Relaxed structures from a DFT study of these cases:
- Cu on Ga's site with added H near the interface of amorphous HfO2 on amorphous InGaZnO4
- Cu on Ga's site near the interface of amorphous HfO2 on amorphous InGaZnO4

They can include metastable forms and reference structures, such as a clean host or a free molecule. Learned potentials proposed many of the starting structures, and made any amorphous part.

A periodic cell (CuGa19HHf40In20O160Zn20, charge +3), relaxed in r2SCAN:
261
Lattice="11 0 0 0 11 0 0 0 26.3517" pbc="T T T"
O 7.809 1.014 0.114
O 6.026 8.388 0.131
In 1.701 9.306 0.224
O 4.379 5.701 0.428
O 5.157 0.084 0.455
Ga 0.857 4.342 0.716
O 3.414 8.252 0.659
In 9.488 2.184 0.889
O 10.35 5.59 0.873
Zn 5.196 2.034 0.993
O 0.191 7.955 1.121
Zn 6.966 7.524 1.622
O 7.571 9.773 1.577
O 7.154 5.427 1.723
In 4.806 9.556 1.808
O 0.738 10.289 1.848
In 1.853 1.049 1.892
In 9.688 9.572 1.852
O 0.736 2.853 1.987
O 1.839 5.373 1.98
Zn 7.225 0.597 2.064
O 3.634 2.155 2.186
Ga 8.987 5.503 2.228
In 3.636 6.59 2.223
O 6.615 2.406 2.348
O 8.761 7.457 2.291
Ga 0.651 6.778 2.48
O 9.214 0.831 2.635
O 9.204 3.655 2.643
O 5.341 7.751 2.8
O 3.195 10.455 2.827
Zn 2.934 3.774 2.9
Zn 6.218 4.194 2.982
O 1.987 7.83 3.136
O 5.848 10.883 3.393
O 4.505 4.858 3.479
O 10.438 5.934 3.624
Ga 1.619 9.62 3.573
Zn 4.208 0.946 3.698
In 0.088 3.844 3.795
Zn 8.182 2.442 3.891
O 10.295 9.275 3.915
O 1.199 0.606 4.093
In 9.098 7.594 4.53
In 10.17 0.339 4.599
O 1.978 3.983 4.589
O 7.652 5.971 4.558
In 5.771 7.155 4.771
Ga 6.798 10.359 4.863
O 6.763 3.294 5.008
O 3.659 6.786 4.957
O 7.258 8.636 4.989
O 8.134 0.662 5.22
O 10.148 2.611 5.17
O 3.738 1.719 5.389
O 2.064 9.434 5.434
In 3.634 4.772 5.574
Ga 7.257 4.809 5.942
Zn 5.436 2.15 6.025
In 2.004 0.605 6.079
Ga 2.964 7.985 6.113
O 5.957 0.039 6.387
O 5.63 5.605 6.364
O 9.887 7.505 6.484
O 10.925 10.717 6.51
O 4.715 8.44 6.751
Zn 0.363 8.788 6.776
Ga 10.623 3.014 6.915
Ga 7.752 0.952 7.068
O 0.089 4.729 7.343
O 1.788 7.411 7.385
O 8.314 4.901 7.457
Ga 4.814 10.106 7.492
O 0.978 1.885 7.587
O 3.26 4.407 7.595
Ga 9.798 6.05 7.555
O 6.493 2.248 7.65
O 3.111 10.756 7.726
O 9.193 2.128 7.759
Zn 5.518 6.961 7.776
Zn 1.732 5.585 8.074
O 8.433 10.555 8.056
In 10.372 0.368 8.475
O 7.05 7.362 8.889
O 0.597 9.53 8.856
In 7.841 3.386 8.985
Zn 2.021 2.242 9.109
O 5.63 10.434 9.135
Zn 5.536 1.455 9.258
Ga 4.176 4.449 9.271
O 4.526 6.346 9.296
O 10.311 6.625 9.295
Ga 2.361 10.008 9.272
In 7.685 9.205 9.366
O 3.947 2.542 9.527
O 6.067 4.311 9.943
O 3.653 8.886 9.919
O 2.342 5.431 10.03
Ga 10.979 8.249 10.059
O 7.128 1.846 10.272
O 2.187 0.444 10.355
O 9.997 0.841 10.46
O 9.147 3.92 10.521
Ga 3.198 7.122 10.511
In 6.369 6.288 10.573
O 9.377 8.913 10.664
Ga 9.678 5.656 10.755
Cu 5.045 9.776 10.809
O 1.377 2.77 10.879
O 1.475 7.898 11.09
O 6.838 9.766 11.264
In 8.178 0.497 11.448
Zn 0.593 0.547 11.536
In 3.327 1.892 11.553
Ga 1.71 4.441 11.559
O 8.214 6.406 11.579
Zn 6.518 3.043 11.848
O 3.564 4.052 11.908
O 0.035 5.225 11.911
O 4.656 6.815 11.856
O 5.292 1.5 12.161
In 9.83 3.153 12.407
O 4.428 9.544 12.516
O 0.364 9.941 12.63
In 8.806 8.468 12.678
O 8.005 2.095 12.926
Ga 4.455 5.276 12.871
Ga 1.151 8.323 12.987
H 5.14 1.373 13.109
O 6.186 4.548 13.082
O 10.941 1.598 13.188
Zn 5.593 8.311 13.317
O 8.511 10.515 13.279
O 2.808 0.958 13.356
O 10.516 7.451 13.401
O 1.394 3.944 13.506
O 2.104 6.707 13.487
Zn 7.787 5.76 13.59
O 7.261 7.626 13.71
O 9.45 4.584 13.942
Hf 0.313 5.651 14.105
Zn 3.384 10.246 14.127
Zn 10.448 10.793 14.06
Hf 1.589 2.159 14.404
O 4.268 5.513 14.694
O 1.951 8.896 14.748
Hf 7.716 0.978 14.766
O 5.855 2.276 15.073
O 4.72 8.261 15.107
Hf 3.036 7.116 15.308
Hf 5.693 4.252 15.362
O 0.882 0.342 15.573
O 7.351 5.256 15.573
O 9.267 10.985 15.615
O 8.697 2.428 15.801
O 3.088 2.678 15.776
O 6.372 10.858 15.757
O 0.368 2.887 15.855
O 1.703 5.577 15.868
O 10.26 6.049 15.851
O 3.8 10.648 16.022
Hf 9.149 4.39 16.163
Hf 4.645 1.35 16.495
Hf 5.707 9.146 16.678
Hf 1.192 9.673 16.748
Hf 10.317 1.335 16.763
O 7.399 8.147 16.938
O 2.307 7.846 17.122
O 10.715 8.253 17.137
O 5.422 4.315 17.303
Hf 1.85 3.445 17.359
Hf 0.569 6.406 17.433
O 10.837 4.314 17.625
O 4.935 7.424 17.754
O 8.254 4.73 17.931
O 10.509 10.612 17.919
O 5.863 1.494 18.063
Hf 6.669 6.196 18.115
Hf 8.961 8.816 18.128
O 2.31 10.271 18.243
O 1.041 1.882 18.308
O 3.475 2.362 18.254
O 9.331 2.017 18.395
O 2.078 5.19 18.546
O 5.117 9.893 18.557
O 7.948 10.468 18.644
Hf 3.499 8.507 18.977
Hf 5.212 3.274 19.143
O 8.049 7.244 19.178
Hf 9.762 3.864 19.307
O 10.542 6.117 19.297
Hf 2.517 0.868 19.602
Hf 9.563 0.464 19.702
O 5.758 5.384 19.666
O 1.61 7.802 19.673
Hf 6.254 0.245 19.774
O 9.917 8.877 19.999
O 6.805 2.556 20.181
O 4.51 1.276 20.348
Hf 1.342 5.78 20.364
O 8.561 4.855 20.539
O 0.451 0.223 20.573
O 0.415 4.009 20.646
O 4.216 7.63 20.639
O 2.912 9.96 20.576
O 9.59 2.286 20.845
O 4.139 3.849 20.768
Hf 9.219 6.776 20.872
O 8.024 0.22 21.006
Hf 0.748 9.151 21.022
O 2.225 2.013 21.309
O 5.924 9.918 21.463
Hf 4.64 5.736 21.562
O 0.123 7.027 21.743
Hf 7.551 3.531 21.753
Hf 0.342 2.254 21.867
O 7.848 7.838 21.877
O 2.514 5.944 21.974
Hf 4.115 9.219 22.224
Hf 4.082 2.338 22.275
O 6.471 5.192 22.278
Hf 7.839 9.79 22.433
O 2.023 8.699 22.588
O 10.004 9.581 22.571
O 3.978 0.227 22.812
O 6.119 2.427 22.882
O 8.915 5.622 22.865
O 5.042 7.372 23.08
O 4.108 4.291 23.18
O 8.646 2.902 23.345
O 0.564 0.815 23.444
Hf 1.484 6.963 23.437
O 0.358 3.407 23.51
Hf 7.214 6.705 23.54
O 8.454 0.096 24.073
O 7.194 8.74 24.14
O 3.214 2.123 24.26
Hf 9.64 4.423 24.393
Hf 10.361 10.424 24.381
O 3.918 9.265 24.492
O 6.066 0.301 24.56
Hf 7.221 2.016 24.605
O 0.051 6.031 24.595
O 2.917 6.336 24.704
Hf 4.066 0.244 24.845
O 5.84 5.818 24.876
O 0.558 8.636 24.885
Hf 1.155 2.069 24.989
Hf 3.958 4.339 25.141
O 8.445 6.314 25.262
Hf 4.539 7.425 25.294
O 5.527 3.053 25.714
O 8.197 3.583 25.706
Hf 7.22 10.014 25.78
O 10.74 0.819 25.925
O 10.72 3.348 25.923
Hf 10.115 7.27 25.876
O 9.25 9.246 25.949
O 2.235 3.683 26
O 2.339 0.384 26.097
Zn 6.804 4.854 26.271

A periodic cell (CuGa19HHf40In20O160Zn20, charge -1), relaxed in r2SCAN:
261
Lattice="11 0 0 0 11 0 0 0 26.3517" pbc="T T T"
O 7.854 1.055 0.068
O 6.04 8.39 0.115
In 1.726 9.307 0.23
O 4.374 5.698 0.431
O 5.181 0.072 0.454
Ga 0.851 4.338 0.717
O 3.431 8.253 0.668
In 9.518 2.156 0.901
O 10.352 5.582 0.863
Zn 5.246 2.013 1.004
O 0.213 7.944 1.122
O 7.611 9.776 1.537
Zn 6.966 7.487 1.602
O 7.165 5.412 1.713
In 4.841 9.552 1.817
O 0.739 10.282 1.837
In 1.866 1.036 1.899
In 9.685 9.56 1.858
O 0.739 2.839 1.979
O 1.834 5.365 1.98
Zn 7.273 0.589 2.102
O 3.646 2.143 2.171
Ga 8.989 5.497 2.219
In 3.646 6.578 2.218
O 8.777 7.444 2.294
O 6.616 2.4 2.38
Ga 0.657 6.77 2.487
O 9.269 0.821 2.635
O 9.212 3.647 2.642
O 5.355 7.735 2.796
O 3.195 10.443 2.807
Zn 2.941 3.759 2.885
Zn 6.217 4.188 2.968
O 1.992 7.822 3.138
O 5.826 10.838 3.4
O 4.502 4.846 3.459
O 10.45 5.917 3.627
Ga 1.62 9.614 3.57
Zn 4.224 0.937 3.695
In 0.088 3.83 3.798
Zn 8.16 2.442 3.897
O 10.328 9.262 3.914
O 1.211 0.602 4.085
In 9.108 7.581 4.514
In 10.175 0.336 4.599
O 1.982 3.979 4.567
O 7.657 5.959 4.564
In 5.786 7.162 4.776
O 3.675 6.773 4.928
Ga 6.799 10.356 4.857
O 6.754 3.281 5.036
O 7.284 8.635 4.975
O 8.136 0.661 5.21
O 10.144 2.591 5.161
O 3.735 1.741 5.365
O 2.089 9.432 5.423
In 3.651 4.756 5.55
Ga 7.252 4.798 5.95
In 2.022 0.598 6.078
Zn 5.418 2.133 6.074
Ga 2.981 7.971 6.089
O 5.947 0.047 6.352
O 5.63 5.606 6.358
O 9.884 7.486 6.468
O 10.942 10.705 6.486
O 4.736 8.446 6.699
Zn 0.374 8.767 6.757
Ga 10.606 2.975 6.915
Ga 7.724 0.925 7.08
O 0.095 4.696 7.273
O 1.766 7.329 7.282
O 8.325 4.868 7.454
Ga 9.809 6.018 7.526
Ga 4.838 10.099 7.515
O 0.975 1.868 7.578
O 3.273 4.361 7.561
O 6.48 2.227 7.687
O 3.14 10.793 7.713
O 9.188 2.094 7.765
Zn 5.501 6.98 7.772
Zn 1.734 5.532 8.043
O 8.457 10.499 7.983
In 10.373 0.309 8.473
O 7.069 7.311 8.846
O 0.645 9.49 8.779
In 7.835 3.362 9
Zn 2.015 2.196 9.11
O 5.713 10.443 9.075
Ga 4.207 4.389 9.235
O 4.555 6.248 9.265
O 10.377 6.548 9.251
In 7.661 9.187 9.328
Ga 2.412 9.981 9.26
Zn 5.528 1.375 9.384
O 3.934 2.529 9.53
O 3.651 8.732 9.649
O 6.082 4.271 10.008
O 2.319 5.424 9.995
Ga 0.051 8.197 9.986
O 2.132 0.426 10.326
O 7.18 1.83 10.285
Ga 3.195 7.111 10.425
O 9.984 0.796 10.451
O 9.181 3.913 10.508
In 6.346 6.304 10.561
O 9.462 8.822 10.557
Ga 9.675 5.666 10.735
O 1.346 2.783 10.868
Cu 4.977 9.831 10.883
O 1.504 7.924 11.087
O 7.062 9.584 11.267
In 8.163 0.43 11.445
Ga 1.674 4.462 11.542
Zn 0.564 0.539 11.557
In 3.253 1.908 11.571
O 8.194 6.373 11.562
O 4.616 6.85 11.833
Zn 6.45 2.988 11.87
O 0.031 5.287 11.903
O 5.207 1.404 11.972
O 3.509 4.068 11.951
In 9.719 3.15 12.42
H 5.143 0.559 12.484
In 8.684 8.488 12.528
O 0.343 9.97 12.665
O 4.546 9.893 12.765
O 7.905 2.077 12.944
Ga 4.438 5.313 12.861
Ga 1.088 8.337 12.958
O 6.144 4.529 13.099
O 10.822 1.61 13.205
O 2.627 1.024 13.338
O 8.43 10.534 13.331
O 10.439 7.484 13.374
Zn 5.601 8.483 13.361
O 1.305 3.967 13.531
O 2.066 6.733 13.467
Zn 7.748 5.783 13.607
O 7.208 7.627 13.684
O 9.42 4.6 13.939
Hf 0.266 5.715 14.084
Zn 3.301 10.342 14.146
Zn 10.321 10.772 14.063
Hf 1.459 2.195 14.428
O 4.25 5.526 14.695
O 1.918 8.894 14.749
Hf 7.571 0.949 14.766
O 5.753 2.288 15.125
O 4.741 8.246 15.214
Hf 3.027 7.152 15.277
Hf 5.683 4.263 15.369
O 0.74 0.358 15.571
O 7.364 5.225 15.585
O 9.057 10.923 15.694
O 8.577 2.408 15.761
O 2.954 2.659 15.822
O 1.681 5.651 15.847
O 6.149 10.863 15.766
O 0.198 2.884 15.908
O 10.235 6.057 15.868
O 3.447 10.727 16.076
Hf 9.19 4.342 16.157
Hf 4.556 1.308 16.517
Hf 10.154 1.254 16.71
Hf 5.791 9.076 16.733
Hf 1.335 9.751 16.71
O 7.498 8.15 16.904
O 2.408 7.876 17.141
O 10.81 8.309 17.117
O 5.421 4.335 17.323
Hf 1.792 3.415 17.419
Hf 0.595 6.443 17.421
O 10.871 4.37 17.649
O 8.293 4.696 17.924
O 5.051 7.427 17.861
O 10.496 10.636 17.945
O 5.845 1.501 18.06
Hf 9.037 8.847 18.109
Hf 6.718 6.157 18.15
O 3.468 2.35 18.274
O 2.281 10.285 18.344
O 9.312 2.037 18.378
O 1.024 1.939 18.477
O 2.105 5.194 18.547
O 5.114 9.927 18.545
O 7.957 10.461 18.642
Hf 3.534 8.53 19.007
Hf 5.219 3.264 19.145
O 8.099 7.254 19.164
Hf 9.794 3.865 19.303
O 10.576 6.154 19.303
Hf 9.606 0.484 19.701
Hf 2.534 0.881 19.654
O 5.809 5.356 19.693
O 1.648 7.811 19.691
Hf 6.279 0.267 19.767
O 9.955 8.891 19.995
O 6.829 2.56 20.177
O 4.535 1.292 20.373
Hf 1.37 5.8 20.359
O 8.587 4.859 20.517
O 0.474 0.224 20.617
O 2.96 9.963 20.619
O 0.429 4.045 20.679
O 4.245 7.626 20.655
O 9.636 2.293 20.822
O 4.158 3.854 20.782
Hf 9.244 6.774 20.871
O 8.061 0.227 20.997
Hf 0.773 9.157 21.036
O 2.248 2.032 21.357
O 5.956 9.927 21.457
Hf 4.661 5.741 21.586
Hf 7.568 3.562 21.751
O 0.144 7.037 21.751
Hf 0.362 2.277 21.882
O 7.878 7.843 21.871
O 2.534 5.95 21.977
Hf 4.115 2.351 22.306
O 6.494 5.209 22.278
Hf 4.151 9.238 22.251
Hf 7.862 9.793 22.422
O 2.052 8.703 22.602
O 10.047 9.571 22.567
O 4.003 0.239 22.836
O 6.152 2.445 22.873
O 8.931 5.616 22.861
O 5.064 7.389 23.088
O 4.129 4.299 23.204
O 8.699 2.895 23.308
O 0.583 0.831 23.447
Hf 1.51 6.969 23.444
O 0.397 3.424 23.523
Hf 7.239 6.714 23.556
O 8.495 0.109 24.04
O 7.228 8.758 24.133
O 3.244 2.135 24.289
Hf 9.657 4.44 24.378
Hf 10.382 10.423 24.378
O 3.945 9.272 24.508
O 6.103 0.311 24.553
Hf 7.281 2.009 24.593
O 0.078 6.032 24.599
O 2.933 6.342 24.7
Hf 4.106 0.25 24.862
O 5.88 5.835 24.881
O 0.593 8.635 24.885
Hf 1.181 2.066 25
Hf 3.974 4.344 25.169
O 8.478 6.348 25.257
Hf 4.569 7.416 25.309
O 8.204 3.619 25.646
O 5.543 3.056 25.728
Hf 7.244 10.03 25.798
O 10.779 0.803 25.922
O 10.721 3.33 25.922
Hf 10.14 7.279 25.873
O 9.285 9.252 25.917
O 2.235 3.694 26.004
O 2.364 0.386 26.1
Zn 6.795 4.824 26.271

A periodic cell (CuGa19HHf40In20O160Zn20, charge -1), relaxed in r2SCAN:
261
Lattice="11 0 0 0 11 0 0 0 26.3517" pbc="T T T"
O 7.863 1.05 0.059
O 6.051 8.39 0.119
In 1.739 9.308 0.227
O 5.19 0.075 0.448
O 4.384 5.706 0.439
Ga 0.865 4.347 0.717
O 3.444 8.257 0.677
In 9.517 2.171 0.897
O 10.364 5.588 0.873
Zn 5.258 2.016 1.007
O 0.228 7.952 1.119
O 7.628 9.779 1.536
Zn 6.989 7.506 1.615
O 7.183 5.425 1.728
In 4.855 9.56 1.817
O 0.759 10.288 1.834
In 1.883 1.041 1.903
In 9.705 9.578 1.858
O 0.773 2.854 1.985
O 1.851 5.381 1.969
Zn 7.293 0.601 2.08
O 3.666 2.142 2.175
Ga 9.005 5.51 2.236
In 3.668 6.59 2.237
O 6.655 2.419 2.347
O 8.804 7.46 2.298
Ga 0.673 6.776 2.481
O 9.295 0.826 2.623
O 9.235 3.656 2.653
O 5.382 7.753 2.807
O 3.212 10.445 2.813
Zn 2.944 3.763 2.862
Zn 6.236 4.192 2.982
O 2.002 7.827 3.144
O 4.507 4.847 3.439
O 5.847 10.862 3.37
O 10.471 5.928 3.632
Ga 1.63 9.62 3.571
Zn 4.234 0.937 3.708
In 0.111 3.843 3.801
Zn 8.172 2.45 3.891
O 10.362 9.285 3.915
O 1.24 0.614 4.086
In 9.149 7.605 4.521
In 10.21 0.361 4.606
O 2.006 4.004 4.556
O 7.688 6.004 4.577
In 5.831 7.211 4.796
Ga 6.852 10.399 4.81
O 3.72 6.803 4.907
O 6.754 3.336 4.981
O 7.332 8.681 4.966
O 8.178 0.703 5.195
O 10.197 2.605 5.177
O 3.751 1.745 5.375
O 2.116 9.441 5.419
In 3.686 4.782 5.511
Ga 7.278 4.818 5.944
In 2.047 0.604 6.092
Zn 5.434 2.165 6.083
Ga 3.017 7.988 6.078
O 5.969 0.102 6.271
O 5.658 5.631 6.361
O 9.941 7.501 6.468
O 10.994 10.717 6.49
O 4.772 8.466 6.692
Zn 0.426 8.777 6.773
Ga 10.655 2.993 6.931
Ga 7.743 0.942 7.087
O 0.15 4.713 7.295
O 1.832 7.34 7.294
O 8.391 4.862 7.412
Ga 4.891 10.16 7.441
O 3.335 4.376 7.514
Ga 9.853 6.028 7.521
O 1.023 1.879 7.598
O 6.546 2.281 7.633
O 3.164 10.741 7.715
O 9.247 2.092 7.766
Zn 5.464 6.986 7.794
O 8.521 10.496 7.932
Zn 1.799 5.533 8.059
In 10.414 0.327 8.471
O 7.088 7.286 8.797
O 0.687 9.49 8.796
In 7.87 3.361 8.971
O 5.826 10.469 8.951
Zn 2.068 2.183 9.137
Ga 4.387 4.32 9.095
In 7.694 9.174 9.246
O 4.498 6.209 9.278
O 10.339 6.596 9.257
Ga 2.462 9.967 9.289
O 3.969 2.542 9.481
Zn 5.522 1.262 9.655
O 3.666 8.694 9.762
O 6.152 4.319 9.904
O 2.167 5.484 10.022
Ga 0.033 8.227 10.003
O 2.202 0.417 10.341
O 7.284 1.83 10.254
O 10.018 0.766 10.457
O 9.224 3.911 10.477
In 6.319 6.348 10.546
Ga 3.129 7.05 10.471
O 9.438 8.865 10.563
Ga 9.674 5.667 10.724
Cu 5.259 9.22 10.656
O 1.359 2.734 10.899
O 1.472 7.953 11.112
O 7.026 9.529 11.231
In 8.172 0.401 11.421
Ga 1.64 4.437 11.529
O 8.18 6.361 11.547
Zn 0.611 0.586 11.557
In 3.32 1.907 11.608
O 5.231 1.26 11.74
Zn 6.369 2.858 11.911
O 0 5.273 11.924
O 4.563 6.823 11.879
O 3.471 4.062 11.951
In 9.677 3.146 12.402
In 8.637 8.442 12.519
H 4.866 10.727 12.531
O 0.395 10.014 12.682
O 7.889 2.043 12.948
Ga 4.421 5.266 12.874
O 4.454 9.891 12.87
Ga 1.056 8.352 12.975
O 6.119 4.466 13.085
O 10.793 1.625 13.216
Zn 5.521 8.394 13.349
O 8.406 10.484 13.283
O 2.628 1.052 13.374
O 10.406 7.497 13.369
O 1.29 3.982 13.549
O 2.025 6.752 13.494
Zn 7.714 5.734 13.585
O 7.155 7.579 13.658
O 9.388 4.583 13.94
Zn 10.296 10.773 14.031
Hf 0.235 5.712 14.082
Zn 3.173 10.379 14.248
Hf 1.423 2.212 14.434
Hf 7.535 0.937 14.745
O 4.23 5.511 14.705
O 1.88 8.895 14.789
O 5.721 2.274 15.117
O 4.702 8.233 15.194
Hf 2.99 7.136 15.297
Hf 5.661 4.247 15.378
O 0.73 0.356 15.592
O 7.34 5.211 15.578
O 9.041 10.912 15.64
O 8.528 2.39 15.763
O 2.92 2.649 15.842
O 6.131 10.848 15.763
O 0.153 2.876 15.919
O 1.654 5.633 15.858
O 10.208 6.042 15.867
Hf 9.166 4.324 16.158
O 3.449 10.705 16.155
Hf 4.536 1.31 16.534
Hf 10.115 1.237 16.688
Hf 5.74 9.074 16.728
Hf 1.271 9.737 16.753
O 7.449 8.144 16.918
O 10.761 8.286 17.135
O 2.361 7.865 17.158
O 5.403 4.319 17.329
Hf 1.769 3.403 17.438
Hf 0.564 6.426 17.428
O 10.85 4.365 17.655
O 8.271 4.694 17.923
O 5.006 7.414 17.851
O 10.473 10.625 17.93
O 5.831 1.492 18.066
Hf 6.692 6.155 18.149
Hf 8.997 8.828 18.126
O 3.455 2.34 18.285
O 9.301 2.031 18.369
O 2.229 10.265 18.379
O 1.009 1.941 18.517
O 2.085 5.183 18.558
O 5.098 9.912 18.559
O 7.943 10.462 18.641
Hf 3.509 8.522 19.021
Hf 5.206 3.255 19.155
O 8.075 7.241 19.174
Hf 9.777 3.856 19.307
O 10.559 6.146 19.315
Hf 9.597 0.481 19.697
Hf 2.522 0.874 19.668
O 5.79 5.353 19.695
O 1.633 7.802 19.712
Hf 6.266 0.256 19.774
O 9.937 8.888 19.999
O 6.82 2.555 20.179
O 4.527 1.288 20.381
Hf 1.357 5.793 20.371
O 8.571 4.851 20.521
O 0.458 0.217 20.625
O 2.958 9.959 20.633
O 0.409 4.041 20.69
O 4.236 7.621 20.663
O 9.621 2.285 20.821
O 4.148 3.85 20.792
Hf 9.234 6.761 20.883
O 8.056 0.22 20.996
Hf 0.754 9.152 21.05
O 2.238 2.026 21.367
O 5.953 9.922 21.463
Hf 4.654 5.737 21.594
Hf 7.557 3.554 21.755
O 0.133 7.03 21.762
Hf 0.35 2.271 21.883
O 7.872 7.839 21.874
O 2.526 5.942 21.985
Hf 4.108 2.347 22.314
O 6.491 5.206 22.28
Hf 4.146 9.234 22.259
Hf 7.861 9.79 22.425
O 2.047 8.698 22.608
O 10.051 9.563 22.571
O 4.002 0.234 22.841
O 6.145 2.441 22.875
O 8.93 5.617 22.865
O 5.064 7.385 23.096
O 4.128 4.299 23.212
O 8.689 2.898 23.315
O 0.585 0.829 23.45
O 0.389 3.419 23.526
Hf 1.51 6.965 23.453
Hf 7.236 6.711 23.561
O 8.5 0.103 24.036
O 7.231 8.752 24.136
O 3.245 2.13 24.291
Hf 9.657 4.44 24.383
Hf 10.385 10.422 24.381
O 6.109 0.306 24.547
O 3.942 9.27 24.517
Hf 7.274 2.012 24.6
O 0.079 6.029 24.608
O 2.937 6.344 24.708
Hf 4.111 0.25 24.866
O 5.883 5.829 24.888
O 0.598 8.632 24.888
Hf 1.184 2.066 25.002
Hf 3.987 4.348 25.177
O 8.48 6.342 25.264
Hf 4.574 7.415 25.321
O 5.552 3.051 25.723
O 8.213 3.615 25.663
Hf 7.252 10.027 25.796
O 10.781 0.807 25.922
O 10.731 3.337 25.929
Hf 10.143 7.28 25.881
O 9.291 9.251 25.916
O 2.245 3.695 26.003
O 2.369 0.389 26.102
Zn 6.817 4.84 26.284
